Formula & Symmetry & Case & Functional & Remark & net μ$_{spin}$ per cell [μB] \\
\hline
Al$_{3}$As$_{3}$GaP & P3m1 & neutral arsenic vacancy (next to 3 Al and 1 Ga), 32-atom cell & r²SCAN & doubtful & 0.912 \\